Computed values

r²SCAN+D3(BJ) predicts that monoclinic Th$_{3}$Se$_{3}$H$_{3}$IBr$_{2}$ (space group Cm, monoclinic) has a volume of 25 Å³/atom.